{"compound": "amorphous InGaZnO4 with 6.9 OH per nm²", "system": "C atom (bonded to 3 H and C) of intact adsorbed Pt(MeCp)Me3, coverage 0.86 per nm²", "method": "PBEsol ΔSCF on r²SCAN+rVV10 geometries", "remark": "not checked against measurements; one small patch, and a learned potential made the glass; the surface is metastable, as it has a lower form; partly dissociated, with a bond stretched by over 18%; a bond of the surface opens", "core-level C 1s binding-energy shift (relative to C bonded to 3 H and C in gaseous Pt(MeCp)Me3) [eV]": -1.16}
{"compound": "CH₃NCH* → CH₃N* + CH* on Co/Si-terminated CoSi₂(110)", "method": "rev-vdW-DF2", "remark": "this method missed its lab check", "transition-state energy relative to the adsorbed reactant [eV]": 1.00}
{"compound": "Si(100)-(2×1):Cl with one Cl per dimer atom", "system": "etch step (*Si)2(*SiCl)SiCl → the surface without it + SiCl2(g) (SiCl2 leaving, with its neighbour's Cl; doped with P; P in place of a subsurface Si, two bonds from the site), simulation box with 1.18 nm² in-plane area", "method": "HSE06-D3(BJ)//r²SCAN+rVV10", "remark": "for the first to leave a perfect terrace; for very heavy doping, and the dopant's effect is uncertain by about 0.1 eV; its k-points omit Γ, so the gap may be too wide", "calculated thin-slab band gap including surface states after the reaction step and removal of any gaseous product [eV]": 0.79, "top of the slab's occupied states relative to vacuum at the end of the step, with any evolved gas removed [eV]": -5.78, "lowest unoccupied orbital energy ε_LUMO of the slab relative to E_vac (post-step, any volatile product removed) [eV]": -5.00}
{"compound": "pristine W(110)", "system": "ordered monolayer of the thiol C6HF5S (R-SH → RS* + ½ H2, R = pentafluorophenyl), 2-molecule cell, 4.04 molecules/nm²", "method": "optB88-vdW on rev-vdW-DF2 geometries", "remark": "not checked against measurements; noisy by about 0.05 eV", "WF of the uncoated surface [eV]": 5.07}
{"compound": "cubic InP", "space_group": "F-43m", "system": "In-on-P antisite defect, net magnetization 1 μB (q = -1), 0 μB (q = -2)", "method": "HISS", "remark": "such values missed their lab check", "energy released on relaxing charge state -1 from the equilibrium geometry of charge state -2 to its own [eV]": 0.26, "Huang–Rhys factor on the q = -1 potential energy surface, starting from the q = -2 structure": 16, "1D effective phonon energy ħΩ, charge -1, -1/-2 CCD [meV]": 15, "energy released on relaxing charge state -2 from the equilibrium geometry of charge state -1 to its own [eV]": 0.29, "Huang–Rhys factor on the q = -2 potential energy surface, starting from the q = -1 structure": 16, "1D effective phonon energy ħΩ, charge -2, -1/-2 CCD [meV]": 17}
{"compound": "In-Ga-Zn oxide (amorphous, 1:4:1 metal atomic ratio)", "system": "O atom (bonded to 2 In and 1 Ga at 1.89 to 2.16 Å), no defects, quench #4", "method": "r²SCAN with semicore states", "remark": "such values missed their lab check; a learned potential made the glass", "¹⁷O quadrupole coupling constant (C_Q) [MHz]": 5.09}
{"compound": "Zr grain-boundary diffusion in fcc Al along the Σ5 (210)[001] symmetric tilt boundary", "method": "DFT (r2SCAN)", "remark": "this method missed its lab check", "relative energy of substitutional Zr, referenced to the most stable Zr state there [eV]": 0.00, "energy difference between the substitutional Zr–vacancy pair on Al sites and the most stable state of Zr there [eV]": 0.44, "energy penalty for Zr as an interstitial or interstitialcy relative to its most stable state there [eV]": 0.23}
{"compound": "Ni(tmeda)Cl2 adsorbed on Al/Ni-terminated NiAl(110) precovered with 11.0 H per nm²", "system": "1.64 nm² cell, tmeda: tetramethylethylenediamine", "method": "RPBE//rev-vdW-DF2", "remark": "the same calculation in rev-vdW-DF2 missed its lab check on clean surfaces; may be bound too weakly, as this method favours another spin", "adsorption energy, with more negative values meaning stronger binding [eV]": -0.13, "E_ads − E_ads(clean surface), positive if weaker [eV]": -0.05}
{"compound": "polar orthorhombic HfO₂", "space_group": "Pca2₁", "system": "Sc dopant on a Hf site, net magnetization 1 μB (q = 0), 0 μB (q = -1)", "method": "HISS", "remark": "the same atoms are lower as another defect; such values missed their lab check", "classical (Franck-Condon) emission energy for radiative electron capture at charge 0 [eV]": 4.26, "E_abs for hole photoemission to the valence band from q = 0 (vertical) [eV]": 2.71}
{"compound": "reaction Ir(C2H4)2(Cp)* → Ir(cyclo[CCHCHCHCH])(C2H4)2* + H* on Si-terminated IrSi(011) (axes b < a < c)", "method": "harmonic transition-state theory on RPBE//rev-vdW-DF2", "remark": "the barrier may be far too high, as the path may not begin at the reactant's lowest pose; the reactant is unbound in this method, so this means little", "log10 of the rate constant of the forward reaction in s⁻¹ at 200 °C": 5.0, "log10 of the rate constant of the forward reaction in s⁻¹ at 300 °C": 6.5, "log10 of the rate constant of the forward reaction in s⁻¹ at 400 °C": 7.7}
{"compound": "hydroxylated rutile SnO2(110), with 4.7 terminal OH and 4.7 bridging OH per nm²", "system": "ordered monolayer of the silanetriol C12H28O3Si (O-H* + R-Si(OH)3 → O-Si(OH)2R* + H2O, R = dodecyl), 2-molecule cell, 3.11 molecules/nm²", "method": "rev-vdW-DF2", "remark": "this kind of calculation missed its lab check; sensitive to the slab's thickness; the silanes aren't cross-linked", "molecular layer thickness, taken as the vertical distance from the uncoated surface's top atom to the layer's top atom, H not counted [Å]": 10.6}
{"compound": "elementary step CHCHCHCHC* → CCHCHCHC* + H* at the Al/Ru-terminated (110) surface of RuAl", "method": "RPBE//rev-vdW-DF2", "transition-state energy relative to the adsorbed reactant [eV]": 0.02}
{"compound": "Cu(Me-amd) + CH₃ → Cu(CH₃NC(CH₂)NCH₃) + CH₄ in the gas phase", "system": "Me-amd: N,N'-dimethylacetamidinate", "method": "ωB97X-D3(BJ)", "Hirshfeld atomic charge of copper in product 1 [e]": 0.38, "r_C–H (new bond in product 2) [Å]": 1.10, "Mayer bond order of the second product's new carbon–hydrogen bond": 1.00, "Hirshfeld partial charge q(C) in the second product [e]": -0.17}
{"compound": "NH₃ + F → NH₂ + HF reaction with all species adsorbed on Si/Ti-terminated Ti₅Si₃(0001)", "method": "rev-vdW-DF2", "remark": "not checked against measurements; the program warned about an electronic state", "reaction energy with each species adsorbed separately [eV]": 1.74}
{"compound": "Sn-doped polar orthorhombic ZrO₂ (Pca2₁) with Sn on 6.25% of cation sites", "system": "(001)-oriented film at +2% epitaxial strain, biaxial, one Zr₃₀Sn₂O₆₄ special quasirandom structure, uniform switching in which polar layers become spacers and vice versa", "method": "HSE06 on r²SCAN+rVV10 geometries", "remark": "not checked against measurements; the path passes a structure below both polar states; may be too low, as this method's own top may lie elsewhere", "ferroelectric switching barrier [meV per formula unit]": 3.0}
{"compound": "gaseous ZrS", "system": "name: zirconium monosulfide", "method": "binary-encounter-Bethe (BEB) theory on G0W0 levels//ωB97X-D3(BJ)", "remark": "not checked against measurements; a ground state's spin is unsure; spin-contaminated", "kiz (Maxwellian, Te = 2 eV) [m³/s]": 1.8e-15, "kiz (Maxwellian, Te = 3 eV) [m³/s]": 8.7e-15, "kiz (Maxwellian, Te = 5 eV) [m³/s]": 3.6e-14, "kiz (Maxwellian, Te = 10 eV) [m³/s]": 1.2e-13}
{"compound": "gas-phase dissociative electron attachment e⁻ + Zr(SiH3)(NMe2)3 → Zr(SiH3)(NMe2)2⁻ + NMe2", "method": "ωB97M-V//ωB97X-D3(BJ)", "remark": "not checked against measurements", "0 K thermochemical threshold energy [eV]": 3.47}
{"compound": "reaction [Ce(C₆H₅O₇)(H₂O)₆](aq) ⇌ [Ce(C₆H₅O₇)(OH)(H₂O)₄]⁻(aq) + H₂O + H⁺(aq)", "system": "ligand, in any protonation state: citrate", "method": "LC-ωPBE-D3(BJ)/SMD//B3LYP-D4 with no outer waters and a literature proton hydration energy", "remark": "the same calculation in ωB97M-V/SMD missed its lab check; the method's mean absolute error on like measurements is 4.1 log units", "pK_a at 25 °C": 12.3}
{"compound": "Y at the Σ9 symmetric tilt boundary with GB plane (221) and tilt axis [1-10] in bcc Mo", "system": "one solute per 0.89 nm² of boundary area", "method": "DFT (PBEsol)", "remark": "only its sign in r2SCAN was checked against measurements", "effect of solute on work of separation, per solute atom, Rice-Wang (positive = cohesion-enhancing, negative = embrittling), ground-state solute site on either fracture surface [eV]": -1.14}
{"compound": "insertion BCl₃(g) + SiHCl(g) → BCl₂SiHCl₂(g)", "method": "ωB97X-D3(BJ)", "B···Cl separation in the product after cleavage of this bond [Å]": 3.33, "B-Cl Mayer BO (cleaved bond, product)": 0.02, "new B–Si bond length in the product [Å]": 2.01, "Mayer bond order of the product's new boron–silicon bond": 0.89, "new Si–Cl bond length in the product [Å]": 2.04, "Mayer bond order of the product's new silicon–chlorine bond": 1.18}
{"compound": "Al- and Mo-codoped o-HfO₂ (Pca2₁), Al at 12.5% and Mo at 6.25% of the cation sublattice", "system": "zero pressure, single Hf₂₆Al₄Mo₂O₆₄ SQS realization, uniform (no nucleation or domain walls) switching via Pbcm with through-plane O displacement past the cations", "method": "DFT-LDA", "remark": "the same calculation in r2SCAN+rVV10 missed its lab check; real films switch at far lower fields", "intrinsic coercive field from the maximum slope of the switching path, forward [MV/cm]": 14.8, "Ec (intrinsic, max. path slope, backward) [MV/cm]": 16.4}
{"compound": "zinc-blende GaAs", "space_group": "F-43m", "system": "Na dopant on a Ga site, charge -1, spin 1/2, about C3v symmetry, nucleus: Ga with 4 As at 2.41 to 2.47 Å, 6.71 Å from the atom with the most spin, mean of 3 alike", "method": "hybrid DFT (HSE06)", "remark": "the isotropic part lacks core polarization", "isotropic hyperfine parameter a(⁶⁹Ga) [MHz]": 1.93, "⁶⁹Ga anisotropic hyperfine parameter b (A∥ = a + 2b) [MHz]": 1.45}
{"compound": "amorphous Ga-Zn oxide (Ga:Zn = 5:1)", "system": "O atom (bonded to 3 Ga; 3.93 Å from the defect) at interstitial H (charge -1; as H on metal; nearest metals Ga at 1.5 Å, Ga at 2.5 Å, Ga at 2.8 Å, Ga at 2.9 Å and Ga at 2.9 Å)", "method": "DFT (r2SCAN)", "remark": "such values missed their lab check; a learned potential made the glass; usually not the lowest form at this charge; includes a lasting rearrangement of the glass", "¹⁷O quadrupole coupling constant (C_Q) [MHz]": 5.30, "electric field gradient asymmetry parameter": 0.40}
{"compound": "amorphous In-Ga mixed oxide with a molar In-to-Ga ratio of 1:2", "system": "defect-free", "method": "r²SCAN with semicore states", "remark": "such values missed their lab check, which had only other elements; a learned potential made the glass", "¹¹⁵In NMR quadrupolar coupling C_Q (mean absolute value, averaged over 8 melt-quench models) [MHz]": 238, "lowest per-sample mean magnitude of the ¹¹⁵In nuclear quadrupole coupling constant C_Q across 8 quenched samples [MHz]": 224, "mean absolute ¹¹⁵In quadrupolar coupling constant C_Q (maximum of 8 quenched samples) [MHz]": 259, "1σ scatter of the mean quadrupole coupling constant magnitude C_Q of ¹¹⁵In over 8 quenched samples [MHz]": 12}
{"compound": "sphalerite ZnSe", "system": "F dopant on a Se site, q = +1, F relaxed off-site, no electron–phonon scattering, defect density 1e20 cm⁻³, T = 300 K, relaxation time approximation", "method": "PBEsol (partly with r²SCAN force constants) + T-matrix and Boltzmann transport", "remark": "the same calculation in r2SCAN missed its lab check on dopants that give free carriers; the defect's scattering is probably a little low; rough, as a distortion around the defect is nearly unstable", "frequency at which the cumulative κL reaches 50% of its total [THz]": 1.1, "cutoff phonon mean free path for 50% accumulation of κ_lat [nm]": 51}
{"compound": "Mo₃Si", "space_group": "Pm-3n", "system": "Sb diffusing interstitially", "method": "DFT (r2SCAN)", "antimony Bader net charge in the minimum-energy state [e]": -0.57, "magnetic moment of Sb in the lowest-energy state [Bohr magnetons]": 0, "defect-induced volume change upon relaxation, lowest-energy state [Å^3]": 28.4, "shortest Sb–Mo interatomic distance in the most stable configuration [Å]": 2.77}
{"compound": "interstitial H in non-crystalline In-Si oxide of metal ratio In:Si = 5:1", "method": "HISS", "remark": "a learned potential made the glass; not checked against measurements", "σ_sites of the minimum single-hop proton hopping barrier to another O, q = +1 [eV]": 0.34}
{"compound": "amorphous As₂Se₃ network", "system": "one CO2 molecule", "method": "transition-state theory on r²SCAN+rVV10", "remark": "not checked against measurements; a learned potential made the glass; uncertain by an order of magnitude or more; a real film may be far more permeable; in some cells a lower path may be missing, or the top is approximate, as no saddle converged", "5-cell median of log₁₀ permeability at 25 °C in the dilute limit, with permeability in mol·m/(m²·s·Pa)": -31.3, "5-cell median of log₁₀ permeability at 200 °C in the dilute limit, with permeability in mol·m/(m²·s·Pa)": -25.5, "5-cell median of log₁₀ permeability at 400 °C in the dilute limit, with permeability in mol·m/(m²·s·Pa)": -22.4}
{"compound": "2H-AlN", "system": "Os dopant on an Al site, charge -2, spin 3/2, about C3v symmetry, nucleus: N with 3 Al at 1.83 Å and 1 Os at 2.21 Å, 2.21 Å from the atom with the most spin, mean of 3 alike", "method": "r²SCAN on HSE06 geometries", "e²Qq/h (¹⁴N) [MHz]": 1.13, "Voronoi spin population of the atom [electrons]": 0.123}
{"compound": "otherwise unpassivated AlSb(110) surface", "system": "reaction C(CH3)3* → H* + CH2C(CH3)2(g) (β-hydride elimination; the group's β H atom goes to a surface Sb atom that is bonded to its site) at two bonded surface atoms (Al-C(CH3)3 and bare Sb), slab model with a 1.61 nm² lateral cell", "method": "RPBE//r²SCAN+rVV10", "remark": "not checked against measurements", "reaction energy to the separated products [eV]": 0.80, "reaction energy with products still adsorbed [eV]": 1.30, "desorption energy of the gaseous product [eV]": -0.50}
{"compound": "Dy₂O₃", "space_group": "Ia-3", "system": "Au dopant on a Dy site, substitutional on Wyckoff letter d (multiplicity 24), surrounded by 6 oxygen atoms averaging 2.28 Å away", "method": "DFT (r2SCAN)", "remark": "this charge state isn't settled", "nearest-neighbour Au–O distance, charge state +3 [Å]": 2.02, "Δr(Au) from the lattice site, q = +3 [Å]": 0.80}
{"compound": "cubic rocksalt (B1) AlN with indium and gadolinium substituting 16.7% and 16.7% of the cations, respectively", "system": "stress-free, Al₃₂In₈Gd₈N₄₈ SQS supercell, one configuration", "method": "DFT (PBEsol)", "remark": "not checked against measurements", "a [Å]": 4.378}